* TiAgGa$_{2}$ (space group P4/mmm, No. 123): GGA-PBEsol density 7.869 g/cm³, mean distance to the nearest neighbour 2.774 Å, lattice constant a 4.058 Å, lattice constant c 3.782 Å, mean distance from the Ga site to its 12 nearest neighbours 2.806 Å
* YTlSe$_{2}$ (space group R$\bar{3}$m, No. 166): GGA-PBEsol density 6.742 g/cm³, mean distance to the nearest neighbour 2.951 Å, lattice constant a 4.106 Å, lattice constant c 22.83 Å, mean distance from the Se site to its 6 nearest neighbours 3.050 Å [experiment: a = 4.2, c = 23.26 Å (α-NaFeO2 type); YTlSe2 (monoclinic): density = 6.34 g/cm³ (X-ray)]
* NaBiSe$_{2}$ (space group R$\bar{3}$m, No. 166): GGA-PBEsol density 6.129 g/cm³, mean distance to the nearest neighbour 2.958 Å, lattice constant a 4.168 Å, lattice constant c 21.06 Å, mean distance from the Na site to its 6 nearest neighbours 3.021 Å [experiment: NaBiSe2 (NaCl type, disordered cations, Fm-3m): density = 6.4 g/cm³ (powder, pycnometer)]
* Pd$_{2}$AuSbSn (space group P3m1, No. 156): r²SCAN density 10.90 g/cm³, mean distance to the nearest neighbour 2.717 Å, lattice constant a 4.493 Å, lattice constant c 5.667 Å, mean distance from the Sb site to its 8 nearest neighbours 2.914 Å